Computed values

Calculations on TaNb3C2N2 in P-6m2 with r2SCAN yield a length of lattice vector a of 3.032 angstrom and a length of lattice vector c of 10.95 angstrom. Calculations on the rhombohedral BeZn₄S₃Te₂ (112̄0) surface in R3m (3.9 Å film) with HSE06 yield an average nearest-neighbor distance of 2.286 angstrom, a slab thickness between the outermost nuclei of 3.029 angstrom and a minimum atomic pair distance r_min of 2.004 angstrom. Calculations on orthorhombic WRh₂Co in Ama2 with optB88-vdW yield a N(E) within ~0.2 eV of EF of 0.753 states/eV per atom, a spin polarisation near the Fermi level of -1.10 % and a largest local spin magnetic moment μ_spin of 0.533 μ_B. With SOGGA, we obtain for a (101̄1) slab of rhombohedral Mo₂O₃ (molybdenum(III) oxide) in R3̄c (9.7 Å film) (remark: doubtful: it includes the strain energy of another functional's geometry) a surface formation energy of 2.44 J/m2. Calculations on orthorhombic Cu₃AgTiTe₄ in I222 with HSE06 yield a theoretical bandgap energy of 1.56 eV. With r2SCAN, we obtain for the tetragonal Co₅Ga₄Al (101) surface in P4/mmm (5.6 Å film) a magnetic moment of 0.52 μB per atom. With PBEsol, we obtain for a neutral Ar interstitial in SiO2 in Cmc21 (24-atom cell, O-rich) an E_form of 0.21 eV. Calculations on the trigonal AuInSb (112̄0) surface in P3m1 (8.1 Å film) with HSEsol (remark: doubtful) yield an E_vac − EF of 4.57 eV. Calculations on a slab cut parallel to the (101̄0) plane of Ba₇Sr₄Ca (about 12 Å thick (on the ordered crystal's own axes), with K for the outermost Ba) with HSEsol yield an E_vac − EF of 2.33 eV. With PET-MAD-S 1.6 (machine-learned potential), we obtain for orthorhombic SrZnGa in Imm2 a Hill shear modulus of 20.03 GPa, a Young's modulus (Voigt–Reuss–Hill average) of 50.95 GPa, a Poisson's ratio (Voigt–Reuss–Hill average) of 0.272, a longitudinal sound speed in the polycrystalline material of 3.501 km/s, a polycrystalline shear wave velocity of 1.960 km/s and an elastic Debye temperature θD of 226.3 K. With PBEsol, we obtain for a Hf-on-vanadium substitution (Hf_{V}) in cubic V₆WSi in Pm3̄ (1 in 24) a substitutional energy of 0.94 eV. Calculations on AgAl5Se8 in P-42m with PET-OMAD-S+D3(BJ) (machine-learned potential) yield a formation energy from the elements of -0.67 eV per atom. With PBEsol, we obtain for Si substituting for Ga in Sc4RuCu2Ga in R-3m (1 in 4) a N(E) within ~0.4 eV of EF of 0.608 states/eV per atom. With DD-r2SCANH, we obtain for a neutral native Li interstitial (Liᵢ) in monoclinic LiInP₂O₇ (lithium indium diphosphate) in P2₁ (44-atom cell) a theoretical largest Eg near the Fermi energy of 4.345 eV, a theoretical energy separation between the highest filled and lowest empty states of 3.493 eV, a total magnetization of the cell of 1 μ_B and a largest local spin magnetic moment μ_spin of 0.262 μ_B. With PBEsol, we obtain for CaCuBi in P4/nmm an elastic tensor component C33 of 81.76 GPa, an elastic tensor component C44 of 19.58 GPa, a Poisson's ratio (Voigt–Reuss–Hill average) of 0.293, a longitudinal sound speed in the polycrystalline material of 3.343 km/s, a polycrystalline shear wave velocity of 1.808 km/s and an elastic Debye temperature θD of 209.4 K. With SOGGA, we obtain for a neutral native Zn interstitial (Znᵢ) in cubic RhZnSn in F4̄3m (24-atom cell, from the pure elements) (remark: doubtful: it includes the strain energy of another functional's geometry) an E_form of -0.30 eV.